DFT results

Crystal, Symmetry, System, Theory, Mean distance to the nearest neighbour [Å], Distance between the film's outermost nuclei [Å], Shortest distance between two atoms [Å]
(100)-oriented MgCuP surface, Pnma, 9.7 Å film, PBEsol, 2.413, 8.887, 2.282